First-principles data

monoclinic InAl3Sb2As2 (Cm, No. 8), under biaxial strain of -0.8% in the (010) plane by r²SCAN => distance from Sb to its farthest first-shell neighbor 2.736 Å, strain perpendicular to the (010) plane 0.513 %
orthorhombic BaSr3SbBr5 (Imm2, No. 44), under biaxial strain of -1.6% in the (010) plane by r²SCAN => distance from Sb to its farthest first-shell neighbor 3.393 Å, strain perpendicular to the (010) plane 1.089 %